Q: What does B3LYP-D4/C-PCM with no outer waters give for [Ge(OH)6]2− in water (octahedral coordination, spin singlet)?
A: The O–H bond length for the most positively charged H is 0.968 Å, the E_ZPE is 206.8 kJ mol⁻¹, the harmonic vibrational frequency for symmetric stretching of the bonds to germanium is 544 1/cm and the CN of Ge is 6.